At the rev-vdW-DF2 level, rock-salt ScS [No. 225] (-2.25% strain applied along the [001] axis) shows a density of states within about 0.2 eV of the Fermi level of 0.503 states/eV per atom, a mean Fermi velocity of 7.510 10⁵ m/s, an energy relative to the unstrained cell of 8.053 meV/atom and a uniaxial stress, positive in tension of -6.889 GPa. At the LDA (VWN) level, tetragonal Ir1 Ru1 Sn1 Ti1 [No. 119] shows a density of states within about 0.2 eV of the Fermi level of 0.315 states/eV per atom and a mean Fermi velocity of 5.908 10⁵ m/s. According to optB88-vdW, NbPt2 [P6/mmm] (at 12 GPa) has a density of states within about 0.2 eV of the Fermi level of 1.171 states/eV per atom and a mean Fermi velocity of 4.330 10⁵ m/s. At the DFT-r2SCAN level, Hf3In [Pm-3n] shows a density of states within about 0.2 eV of the Fermi level of 0.805 states/eV per atom, a shear modulus (Hill average) of 62.64 GPa, a Young's modulus (Hill average) of 158.6 GPa, an elastic constant C11 of 229.9 GPa, an elastic constant C12 of 54.63 GPa and an elastic constant C44 of 49.90 GPa. At the HSE12 level, L12 VRh₃ (+1.5% strain applied along the [111] axis) shows a density of states within about 0.2 eV of the Fermi level of 0.344 states/eV per atom, a mean Fermi velocity of 6.920 10⁵ m/s, an energy relative to the unstrained cell of 4.915 meV/atom and a uniaxial stress, positive in tension of 7.906 GPa. According to HSE12s, trigonal B1 Cu1 Pt2 [No. 164] (keeping the Pt₂AgB lattice) (remark: doubtful: it relaxed to a cell whose proportions differ from the given one's by over 8%) has a density of states within about 0.2 eV of the Fermi level of 0.223 states/eV per atom and a mean Fermi velocity of 7.673 10⁵ m/s. At the AM05 level, rhombohedral Mo1 N3 Ta2 [No. 155] shows a density of states within about 0.2 eV of the Fermi level of 0.381 states/eV per atom. According to rMS-RPBEl, Y3ScC2Te2 [P3m1] has a density of states within about 0.2 eV of the Fermi level of 0.150 states/eV per atom. According to DFT (LDA), tetragonal Ag1 Cu5 [No. 123] (under an applied pressure of 5 GPa) has a density of states within about 0.2 eV of the Fermi level of 0.295 states/eV per atom. At the DFT-HSE06 level, tetragonal Al2 Hf2 Ni3 Pd1 [No. 115] shows a density of states within about 0.2 eV of the Fermi level of 0.497 states/eV per atom. At the rVV10 level, orthorhombic Mn1 Pb1 Se1 Te1 [No. 31] (remark: not the ground state) shows a density of states within about 0.2 eV of the Fermi level of 0.120 states/eV per atom, a spin polarisation near the Fermi level of 31.11 % and a largest spin moment on one atom of 4.313 μB. According to WC, cubic Sn1 Ti3 [No. 221] (under biaxial strain of -1.6% in the (001) plane) has a density of states within about 0.2 eV of the Fermi level of 1.408 states/eV per atom, a mean Fermi velocity of 2.011 10⁵ m/s, an energy relative to the unstrained cell of 1.362 meV/atom and a mean in-plane stress, positive in tension of -0.804 GPa.